Calculated properties

V3MoRu2 (Cmmm) / r²SCAN / average V Bader charge: 0.97 e / average Mo Bader charge: -0.50 e / average Ru Bader charge: -1.21 e
C11H13ClF3N3O4S3 (Cc) / r2SCAN+rVV10 / number of electrons in occupied 2p states per N atom: 3.8 / centroid of the occupied N 2p PDOS (E$_{VBM}$ = 0): -5.21 eV / number of electrons in occupied 3p states per S atom: 2.4 / centroid of the occupied S 3p PDOS (E$_{VBM}$ = 0): -4.80 eV / number of electrons in occupied 3p states per Cl atom: 5.1 / centroid of the occupied Cl 3p PDOS (E$_{VBM}$ = 0): -3.59 eV
Ba$_{2}$Ti$_{3}$S$_{8}$ (C2/m) / r2SCAN+rVV10 / average volume of barium atoms by Bader partitioning: 28.2 Å³ / average volume of titanium atoms by Bader partitioning: 9.0 Å³ / average volume of sulfur atoms by Bader partitioning: 29.6 Å³
KBS4O12Cl4 (Cc) / r²SCAN / potassium electric field gradient (V$_{zz}$): -0.97 ×10²¹ V/m² / asymmetry parameter of the electric field gradient at K: 0.84 / magnitude of C$_{Q}$(K): 1.41 MHz / highest ν$_{NQR}$(K): 0.782 MHz / boron electric field gradient (V$_{zz}$): -0.105 ×10²¹ V/m² / asymmetry parameter of the electric field gradient at B: 0.44
C24H38N4NiO4P2S4 (P-1) / r2SCAN+rVV10 / formation energy: -0.23 eV/atom
Au6Zn12Sn (R-3m) / r²SCAN / DOS at E$_{F}$: 0.26 per eV per atom
Sc$_{3}$Zn$_{2}$Ga$_{4}$ (C2/m) / r²SCAN / number of electrons in occupied 4p states per Ga atom: 2.7 / occupied Ga 4p band centre relative to E$_{F}$: -3.07 eV
Fr$_{2}$RbYbF$_{6}$ (Fm$\bar{3}$m) / r²SCAN / magnetic moment per atom: 0.10 μB per atom
η-MgZn$_{2}$ / r²SCAN / closest Zn–Zn contact distance: 2.52 Å / closest Mg–Zn contact distance: 3.01 Å
K3AtBr2 (P-3m1) / r2SCAN+rVV10 / E_above_hull: 9 meV atom⁻¹ / ρ: 3.50 g/cm^3 / ΔE$_{f}$ with SOC: -1.766 eV/atom
Ca$_{6}$RuSb$_{2}$ (P$\bar{6}$2m) / r2SCAN+rVV10 / formation energy: -0.63 eV/atom
V$_{2}$MoO$_{6}$ (P4$_{2}$/mnm) / r2SCAN+U / ρ: 5.22 g/cm^3
La2RhIn (Cmcm) / r²SCAN / plasma frequency ω$_{p}$: 3.29 eV / r.m.s. Fermi speed: 4.16 ×10⁵ m/s / ρ$_{0λ}$ product: 21.8 ×10⁻¹⁶ Ω m² / lowest Drude plasma frequency: 1.86 eV / largest principal plasma frequency: 4.13 eV / resistivity scaling figure of merit ρλ for the best axis: 16.1 ×10⁻¹⁶ Ω m²
CsHS2O7 (P-1) / r2SCAN shifted to the HSE06 gap / refractive index in the long-wavelength limit: 1.54 / electronic part of the relative permittivity (ε$_{el}$): 2.36 / n at 589 nm: 1.55 / Δn (long-wavelength limit): 0.035 / birefringence value (Δn) at λ = 589 nm: 0.035 / V$_{d}$: 78
Ba$_{2}$PdPt$_{3}$Sb$_{4}$ (P$\bar{4}$m2) / r²SCAN / imaginary dielectric function ε$_{2}$ (interband only) at 3 eV: 8.4 / imaginary dielectric function ε$_{2}$ (interband only) at 5 eV: 7.8
Na$_{2}$As$_{2}$Se$_{5}$ (C2/m) / r2SCAN+rVV10 shifted to the HSE06 gap / refractive index in the long-wavelength limit: 5.10 / electronic part of the relative permittivity (ε$_{el}$): 26.0 / Δn (long-wavelength limit): 4.668 / birefringence value (Δn) at λ = 589 nm: 4.019 / direct optical absorption onset E$_{onset}$ at 1 μm⁻¹: 0.67 eV / calculated absorption threshold measured from the band-gap energy: 0.06 eV
Rb8HBr3Cl4 (R-3m) / r2SCAN+rVV10 / electron effective mass: 0.64 m₀
Bi$_{4}$I (C2/m) / r2SCAN+rVV10 / second-order elastic constant C$_{44}$: 9.8 GPa / second-order elastic constant C$_{55}$: 10.0 GPa / second-order elastic constant C$_{66}$: 9.5 GPa / second-order elastic constant C$_{15}$: -1.0 GPa / second-order elastic constant C$_{25}$: -2.0 GPa / second-order elastic constant C$_{35}$: -4.4 GPa
Cs3PbIn3Br8 (R-3m) / r2SCAN+rVV10 / E_above_hull: 89 meV atom⁻¹ / cohesive energy: 2.95 eV/atom / ρ: 4.12 g/cm^3 / ΔE$_{f}$ with SOC: -1.241 eV/atom
La$_{2}$GeTe (R3m) / r2SCAN+SOC / r2SCAN gap with SOC: 0.16 eV
Sc(SeO3)Br (Pnma) / r²SCAN / number of electrons in occupied 2p states per O atom: 4.9 / centroid of the occupied O 2p PDOS (E$_{VBM}$ = 0): -3.11 eV
Ce$_{3}$ONS$_{2}$ (C2/m) / r²SCAN / closest Ce–N contact distance: 2.20 Å / closest Ce–O contact distance: 2.37 Å / closest Ce–S contact distance: 2.88 Å
La$_{2}$CoIr$_{3}$Si$_{4}$ (P$\bar{4}$m2) / r²SCAN / number of electrons in occupied 5d states per La atom: 2.2 / occupied La 5d band centre relative to E$_{F}$: -3.03 eV / number of electrons in occupied 4f states per La atom: 0.2 / occupied La 4f band centre relative to E$_{F}$: -2.09 eV / number of electrons in occupied 3d states per Co atom: 7.9 / occupied Co 3d band centre relative to E$_{F}$: -1.80 eV
Ra$_{2}$NbF$_{8}$ (Cm) / r²SCAN / electron effective mass along [001]: 9.2 m₀